Calculated properties

VSnPtSe6 (Cm) by HSE06+D3(BJ) => net magnetic moment 0.2 μB per atom
intermetallic NbCo₂Pt (Fm3̄m) by HSE03 => net magnetic moment 0.9 μB per atom